compound	symmetry	system	theory	density of states within about 0.4 eV of the Fermi energy [states/eV per atom]
Ta$_2$W$_5$Mo	Pbam	neutral W-site vacancy (V$_{W}$) (site 1 of 3), calculated in a cell of 32 atoms	DFT-PBEsol	0.544
ScZr$_2$InN	P4/mmm	neutral O interstitial defect (O$_{i}$), calculated in a cell of 30 atoms	DFT (LDA)	0.618
SrPt4Ga2	P42/mnm	neutral B interstitial, 28-atom cell	DFT-PBEsol	0.349
Pd$_7$ZnAs$_2$Te$_2$	C2/m	-	DFT-PBEsol	0.442